DFT results

When the (100) facet of Cs2NiCl5 (I4mm) (film thickness 18.0 Å) is calculated with vdW-DF2, the calculated bandgap energy is 0.62 eV.
When ordered Cd0.8Mg0.2S0.2Te0.8 (P1) is calculated with hybrid DFT (HSE06), the calculated bandgap energy is 1.67 eV.
We ran DFT-LDA on Mg8Ga (I4/mmm) and found that its calculated bandgap energy is 0.00 eV.
When V2Co2Zn (P4/mbm) is calculated with hybrid DFT (HSE06), the calculated bandgap energy is 0.00 eV.
We ran r2SCAN+D4 on a two-dimensional structure of GaTeSiAs (P3m1) (number of layers: 2) (remark: doubtful) and found that its calculated bandgap energy is 1.10 eV.
We ran DD-r2SCANH on ordered Ca3Si0.5Ge0.5N3 (R3) and found that its calculated bandgap energy is 1.46 eV.
When Sr3Co2O4Cl2 (I4/mmm) is calculated with r2SCAN+rVV10, the calculated bandgap energy is 0.00 eV.
We ran hybrid DFT (HSE06) on Hf2ZrVMn2Si4 (Cm) and found that its calculated bandgap energy is 0.00 eV.